Simulation summary

Crystal, Symmetry, System, Method, Remark, Result
MoN, Pnma, "dissolved Re, rich limits set by the pure elements or spontaneous vacancies, ignoring other compounds", r2SCAN, "this method missed its lab check; the perfect host can distort, which makes this less sure; this route is in doubt", "activation energy for Mo-vacancy-mediated diffusion at equilibrium under Mo-rich conditions, referenced to the most stable site 3.54 eV; equilibrium E_a for Mo-vacancy-assisted diffusion from the ground-state site, N-rich 2.51 eV"
Mo₃Si, Pm3̄n, "Al solute, rich limits from the elemental reference phases or the onset of spontaneous vacancy formation, neglecting secondary compound phases", r2SCAN, this method missed its lab check; this route is in doubt, "activation energy for Mo-vacancy-mediated diffusion at equilibrium under Mo-rich conditions, referenced to the most stable site 6.39 eV; equilibrium E_a for Mo-vacancy-assisted diffusion from the ground-state site, Si-rich 4.18 eV"
Mo₃Al, Pm3̄n, "K solute, rich limits from the elemental reference phases or the onset of spontaneous vacancy formation, neglecting secondary compound phases", PBEsol on r2SCAN geometries, the same calculation in r2SCAN missed its lab check, "activation energy for Mo-vacancy-mediated diffusion at equilibrium under Mo-rich conditions, referenced to the most stable site 5.54 eV; equilibrium E_a for Mo-vacancy-assisted diffusion from the ground-state site, Al-rich 5.22 eV"